Calculated properties

| Compound | Symmetry | Theory | Lowest optical phonon at Γ (negative if imaginary) by a learned potential [cm⁻¹] | Highest phonon at Γ without the LO shift by a learned potential [cm⁻¹] | Lowest phonon among the waves that double the cell (negative if imaginary) by a learned potential [cm⁻¹] | Most imaginary phonon (negative, or 0 if there is none) by a learned potential [cm⁻¹] | Top of the phonon spectrum by a learned potential [cm⁻¹] | Mean phonon frequency by a learned potential [cm⁻¹] |
|---|---|---|---|---|---|---|---|---|
| Ba2 Cu1 O6 Re1 | Imm2 | PET-OMat, harmonic (on a structure that the potential relaxed and DFT didn't) | 31 | 737 | 44 | 0 | 741 | 263 |